First-principles data

HSE06 gives Ni on Bi's site in Ba2Bi2O5 [P21/c] a ZPL energy for electron capture by the 0 charge state of 2.05 eV, a relaxation energy E_rel (electron capture, initial charge 0) of 1.30 eV, a ⟨ħω⟩ (e⁻ capture, initial q = 0) of 53 meV, a lower bound on the electron–phonon coupling strength (Huang–Rhys S) for electron capture at defect charge 0 of 24.4, a classical barrier for nonradiative electron capture in the 0 charge state of 0.11 eV and an emission peak energy for radiative electron capture in charge state 0 of 0.75 eV.
r2SCAN gives the (101) surface of Cu2FeSnSe4 [I-42m] (ending in half a plane of Sn over Se, from the bulk band edges) a VBM depth below vacuum of 5.36 eV.
r2SCAN with HSE06 band edges gives the point defect Dy_Mo in DyMoO4Cl [C2/m] (remark: further charges may be stable) a 0–0 transition energy for hole capture starting from charge state -2 of 1.92 eV and a relaxation energy for hole capture in charge state -2 of 1.99 eV.
r2SCAN+rVV10 predicts that the (001) face of Ag2SiTe3 [P2_1/c] (terminated by Ag over Te) has a change in distance of the outermost Ag atoms from the slab midplane on relaxation of -0.97 Å.
r2SCAN with HSE06 band edges predicts that the point defect Al_Mg in Mg2SeS [R-3m] (in the growth regime where the defect forms most readily) has a ΔEf(q = +1) with the Fermi energy at the VBM of -1.24 eV, a ΔEf(q = 0) with the Fermi energy at the VBM of 1.42 eV and a ΔEf(q = -1) with the Fermi energy at the VBM of 4.17 eV.
r2SCAN predicts that copper dissolved at low concentration in Fe7Al [I4/mmm] (remark: it replaces Fe; with a chemical potential of 0.0 eV for the replaced atom) has a heat of solution ΔH_sol from the pure element of 0.47 eV.
HSE06 predicts that Zn on S's site in Mg2ZnS3 [Cc] (site 4a at 0.38 0.08 0.13) (remark: further charges may be stable) has a trap level Et − Ev (0/1-) of 3.60 eV and a trap depth Ec − Et (0/1-) of 0.50 eV.
r2SCAN predicts that the (010) face of GdNiAl2 [Cmcm] (terminated by Gd over 2 Al) has a sphere-integrated magnetisation of the outermost gadolinium atoms of 7.21 Bohr magnetons.